Simulation summary

- Y6RuRh5 (space group Cmmm), neutral Ru-on-Y antisite (next to 6 Rh and 2 Ru), 36-atom cell, from the pure elements: HSE06 (remark: doubtful: it includes the strain energy of another functional's geometry) E_form 3.84 eV